Q: What does DFT-PBEsol give for a Na atom occupying a Ta lattice site (NaTa) in A15 AuTa3 (1/24 substitution)?
A: The electronic density of states near the Fermi level (within about 0.4 eV) is 0.978 states/eV per atom.

Q: What does DFT-PBEsol give for a neutral Cr-on-Al antisite (next to 12 Al) in CrAl7 [Fm-3m] (32-atom cell) (remark: doubtful)?
A: The total spin magnetic moment of the cell is 12.44 μB.

Q: What does PET-OMAD-S (machine-learned potential) give for a neutral vacancy on the Ti sublattice (VTi) (site 2 of 2) in Ti4C2AsSe [P-6m2, #187] (32-atom cell, μi = μi(pure element))?
A: The formation energy is 5.1 eV.

Task: estimate the DFT-r2SCAN result for Ca2GeP2 [Cmc2_1, #36].
Answer: lattice parameter a 3.815 Å, lattice parameter b 19.00 Å, lattice parameter c 6.204 Å, ρ 3.171 g cm⁻³, average nearest-neighbour interatomic distance 2.592 Å and minimum distance between any two atoms 2.357 Å

Q: What does DFT-HSE06 give for Cu2UAs2 [P-3m1, #164]?
A: The calculated band gap is 0.0 eV.

Q: What does BEEF-vdW give for ordered Ti2CS0.5Se0.5 [P-6m2, #187] (remark: doubtful: it includes the strain energy of another functional's geometry)?
A: The E_form is -1.2 eV per atom.

Q: What does BLYP give for Mg3Au [P63cm] (remark: doubtful: it includes the strain energy of another functional's geometry)?
A: The E_form is -0.5 eV per atom.

Q: What does DFT-HSE06 give for AgScAs2 [P4/nmm, #129]?
A: The electronic density of states near the Fermi level (within about 0.2 eV) is 0.226 states/eV per atom.

Q: What does HISS give for Mn3MoTi2 [P4/mmm, #123]?
A: The calculated band gap is 0.0 eV.

Q: What does HSEsol give for IrBaP [P2_13, #198]?
A: The electronic density of states near the Fermi level (within about 0.4 eV) is 0.240 states/eV per atom.

Task: estimate the OFR2 result for a neutral vacancy on the Ca sublattice (VCa) in PdCa2H4 [I4/mmm, #139] (35-atom cell, μi = μi(pure element)) (remark: doubtful: it includes the strain energy of another functional's geometry).
Answer: formation energy 5.7 eV

Q: What does WC give for WV4Ti [F-43m, #216]?
A: The electronic density of states near the Fermi level (within about 0.4 eV) is 1.391 states/eV per atom.

Task: estimate the DFT (LDA) result for the (101) surface of V5Cr4Zn [P4/mmm] (8.6 Å film).
Answer: electronic density of states near the Fermi level (within about 0.2 eV) 1.160 states/eV per atom

Task: estimate the DFT-PBEsol result for a neutral K vacancy in K2GeF6 [P-3m1] (27-atom cell).
Answer: calculated maximum bandgap in the neighbourhood of the Fermi energy 6.176 eV and calculated ε(lowest unoccupied) − ε(highest occupied) 0.000 eV

Task: estimate the r²SCAN+SOC result for Sc2RhZn [Fm-3m].
Answer: electronic density of states near the Fermi level (within about 0.4 eV) 0.576 states/eV per atom

Task: estimate the DFT-r2SCAN result for a neutral native Ga interstitial (Ga_{i}) in ordered In0.25Ga0.75P0.75Sb0.25 [Pmm2, #25] (32-site supercell).
Answer: largest displacement magnitude among host-lattice atoms 0.233 Å

Q: What does DFT-r2SCAN give for the (010) surface of Ba6O5F [C2/m, #12] (film thickness 17.4 Å)?
A: The surface energy per unit area is 0.9 J/m2.

Q: What does LDA+U give for a neutral vacancy on the Au sublattice (VAu) in a sheet of CoAuF6 (32-site supercell)?
A: The WF is 7.8 eV.

Task: estimate the DFT-PBEsol result for Ba2MgAg2 [P4/mbm].
Answer: electronic density of states near the Fermi level (within about 0.4 eV) 0.716 states/eV per atom

Q: What does DFT-r2SCAN give for the (100) surface of TaMo2Si6 [C2/m] (11.8 Å film)?
A: The surface energy per unit area is 2.4 J/m2.

Task: estimate the DD-r²SCANH result for a neutral vacancy on the Te sublattice (VTe) (site 2 of 2) in Sn5BaTe6 [C2/m, #12] (36-site supercell).
Answer: calculated maximum bandgap in the neighbourhood of the Fermi energy 0.856 eV and calculated ε(lowest unoccupied) − ε(highest occupied) 0.856 eV

Task: estimate the DFT-PBEsol result for ordered Ba1.5Ca0.5LaNbO6 [Pm, #6].
Answer: E_form -3.1 eV per atom

Q: What does DFT-HSE06 give for MoTa2O6 [C2/m, #12]?
A: The calculated band gap is 0.0 eV.

Q: What does DD-PBE0 give for a neutral Se vacancy (site 1 of 3) in NaPSe3 [P-1] (30-atom cell)?
A: The calculated maximum bandgap in the neighbourhood of the Fermi energy is 1.764 eV and the calculated ε(lowest unoccupied) − ε(highest occupied) is 1.764 eV.